First-principles data

barium cobalt vanadium oxide (Ba2CoVO6) [Fm-3m, cubic] was studied in DFT-PBEsol, where its speed of sound (shear waves, polycrystal) equals 3.054 km s⁻¹ and its elastic-constant Debye temperature TD equals 439.7 K. Within DFT-PBEsol, RbYTlInI6 [R3, rhombohedral] is found to have a speed of sound (shear waves, polycrystal) of 0.715 km s⁻¹ and an elastic-constant Debye temperature TD of 67.45 K. cesium barium tin sulfide (Cs2BaSn2S4) [C2/m, monoclinic] was studied in DFT-PBEsol, where its speed of sound (shear waves, polycrystal) equals 1.431 km s⁻¹ and its elastic-constant Debye temperature TD equals 149.8 K. lithium tantalum niobium oxide (Li4Ta7Nb5O32) [P1, triclinic] was studied in DFT-PBEsol, where its speed of sound (shear waves, polycrystal) equals 3.023 km s⁻¹ and its elastic-constant Debye temperature TD equals 444.6 K.